Calculated properties

an O vacancy with added N near the interface of orthorhombic Hf0.5Zr0.5O2(100) on amorphous Al2O3, 0.7 Å into the amorphous Al2O3 from interface 1
functional: HSE06
remark: one site in one model; a lower structure may be missing; not checked against measurements
binding energy (positive if bound) relative to a free N atom (Fermi level at mid-gap of orthorhombic Hf0.5Zr0.5O2): 2.54 eV

GaN (P63mc, no. 186), substitutional Cd on the Ga site at a mixed-type threading dislocation with b = a + c, 1/3⟨11-23⟩(1-100) slip system, dislocation line along [0001], lowest-energy core configuration found, 1 defect per 10.4 Å of dislocation length
functional: r²SCAN
remark: this method missed its lab check in Si; may not be converged with the cell's size
defect–dislocation binding energy for q = -1, positive for attraction: 1.83 eV
defect–dislocation binding energy for q = 0, positive for attraction: 2.55 eV

alpha-Al2O3, Mn in an interstitial position, defects with charge +3 and 2 unpaired electrons, no phonon scattering by free carriers, mean over crystal directions
functional: PBEsol (partly with r2SCAN force constants) + T-matrix and Boltzmann transport
remark: the same calculation in r2SCAN missed its lab check on dopants that give free carriers; the defect's scattering is probably a little low; leaves out scattering by the defect's spin or reorientation
κ_ph (T = 300 K, n_def = 1 × 10¹⁷ cm⁻³): 36.4 W m-1 K-1
300 K lattice thermal conductivity at a defect density of 1E18 cm-3: 36.3 W m-1 K-1
κ_L at 300 K with 1 × 10¹⁹ defects/cm³: 34.8 W m-1 K-1
lattice thermal conductivity at 300 K for a defect concentration of 1 × 10²⁰ cm⁻³: 26.6 W m-1 K-1
κ_L at 300 K with 1 × 10²¹ defects/cm³: 13.1 W m-1 K-1

Cr at the (11-24)[1-100] symmetric tilt grain boundary in hcp Ru, substituting on the most open Ru site, one solute atom per 0.65 nm²
functional: r²SCAN
remark: this method missed its lab check
solute segregation energy, referenced to a substitutional site in bulk Ru (negative values favour segregation): -0.11 eV

copper substituted for aluminum at the coincidence interface of IrAl(110) and oxygen-terminated alpha-quartz SiO2(0001), energetically preferred site, 1.27 nm² of interface per solute atom, 10:6 surface cells matched at 0°, mismatch strain of 1.4% and -0.6% taken up by SiO2
functional: r²SCAN
remark: an idealized interface, with no sites tried inside the SiO2; the partner has distorted; the host has moments that may be an artifact
r_min(Cu–Ir) measured from the solute: 2.54 Å
r_min(Cu–Al) measured from the solute: 2.69 Å
r_min(Cu–O) measured from the solute: 3.45 Å
Bader partial charge of the Cu impurity atom: 0.17 e
V_Vor(Cu solute): 17.4 Å^3

diamond (110) (H-terminated apart from the reacting site), reaction H(g) + SiH3* → SiH2* + H2(g) (abstraction by a radical) at a surface C atom, neighbouring C capped by H, 1.07 nm² simulation cell
functional: r2SCAN+rVV10
remark: this method missed its lab check on barriers; no saddle was found
reaction barrier referenced to the starting point of the path: 0.00 eV
overall energy barrier including desorption (largest rise from any state to a later one): 0.05 eV

the aqueous reaction H3PO4 + Hf(OH)3(OHfF3) → P(O)(OH)2(OHfF3) + Hf(OH)4, undissociated molecules at 1 mol/L in pure water, no explicit solvent
functional: DLPNO-CCSD(T)/CBS//B3LYP-D4 plus ωB97M-V/SMD solvation
remark: checked against only a few measurements
Gibbs free energy of reaction at 25 °C: 4.7 kJ mol⁻¹

H_i in a-Sn-Zn-O (Sn:Zn = 1:1), 155-atom model no. 5
functional: r²SCAN
remark: a learned potential made the glass; the activation energy is too high, to judge by measurements on In-Ga-Zn oxides
long-range diffusion barrier relative to the most stable site, q = +1: 1.15 eV

monoclinic (P21/c) Hf0.5Zr0.5O2 with S on 1.56% of the anion sites, fully relaxed, single Hf16Zr16O63S SQS
functional: PBEsol
direction-averaged clamped-strain static permittivity: 20.2
smallest principal component of the clamped static dielectric tensor: 16.5
intermediate principal static κ at fixed strain: 21.0
maximum principal value of the clamped static dielectric tensor (constant strain): 23.2

bilayer of GaSe-type GaInS2 (S-In-Ga-S from the bottom) on ZrS2 in AbC BaaB stacking, stacking order: bottom → top, anions: uppercase, in-plane lattices: strained to match
functional: LDA
remark: not checked against measurements
calculated E_gap: 0.96 eV

amorphous Ga-Zn oxide (Ga:Zn = 1:2), Ga atom (neighbours O at 1.79, 1.82 and 1.86 Å; H at 1.68 Å; nearest metal Zn at 3.17 Å; 1.68 Å from the defect) at an O vacancy holding one H (charge +1; as H on metal; the missing O was bonded to 1 Ga and 2 Zn; nearest metals Ga at 1.8 Å, Zn at 1.9 Å, Zn at 2.4 Å, Zn at 3.3 Å and Zn at 3.4 Å)
functional: r2SCAN ΔSCF
remark: not checked against measurements; a learned potential made the glass; without the cell's charged background, about 0.2 eV higher per unit of positive charge
Ga 2p core-level shift (CLS) from the mean Ga binding energy in the pristine film: -0.12 eV

RuAl (Pm-3m), Ir migration by the vacancy mechanism, on Ru's site, paired with a vacancy of Ru
functional: r²SCAN
QTAIM (Bader) net atomic charge of Ir at the saddle point: -2.06 e
Ir magnetic moment at the saddle point: 0 μ_B
relaxation volume at the saddle point: 2.6 Å^3
shortest Ir–Al separation in the transition-state geometry: 2.39 Å

the aqueous oxidation of the Si-H bond of Si(CH3)3-H (a cluster model of hydrogen-rich SiC or SiCO) by H2O2, 3 further explicit waters, etchant at 1 mol/L, one-step oxidation
functional: ωB97M-V/C-PCM//B3LYP-D4
remark: this method missed its lab check
reactant-complex free energy at 25 °C, referenced to the free reactants: 37.4 kJ mol⁻¹
Gibbs free energy of the product complex relative to the separated reactants at 25 °C: -420.3 kJ mol⁻¹

rutile GeO2, substitutional Ga on the Ge site neighboring substitutional Si on the Ge site, charge +1, spin 1, about Cs symmetry, nucleus: Ge with 6 O at 1.82 to 1.98 Å, 1.98 Å from the atom with the most spin
functional: HSE06
⁷³Ge NQCC (eQV_zz/h): 20.7 MHz
asymmetry parameter η: 0.16
atomic spin population (Voronoi partitioning): -0.008 electrons
N_s↑ − N_s↓ in the atom's PAW sphere: -0.003 electrons
spin-up minus spin-down p occupation in the atom's PAW sphere: -0.007 electrons
integrated d spin density inside the atomic PAW sphere: -0.002 electrons

amorphous SiO2 with 4.1 OH per nm², band of the bend of OH bonded to Si (mixed with the Si-O stretch of OH bonded to Si; motion of the slab's own bonds; the highest in wavenumber of 3 such; 2 modes per cell) at the reacting site before the step O-H* + O-Si(nPr)Cl2* → (O)2Si(nPr)Cl* + HCl (earlier: Si(nPr)Cl3 binds at O-H and loses Cl as HCl), 1.5 nm² cell
functional: r2SCAN+rVV10
remark: not checked against measurements; one small patch, and a learned potential made the glass
integrated IR absorption intensity per cell, polarised along the surface normal: 32 km/mol

Mo(CH2CHCHCH2)3* → Mo(CH2CHCHCH2)2(CH2CHCHCH)* + H* on Mo(110) precovered with 1.7 CH2CHCHCH2/nm², slab area 1.75 × 10⁻¹⁴ cm² per cell
functional: r2SCAN+rVV10//rev-vdW-DF2
remark: the same calculation in rev-vdW-DF2 missed its lab check on clean surfaces' barriers; the clean surface was searched harder than the layer
transition-state energy relative to that on the clean surface, both referenced to the gas phase: 2.98 eV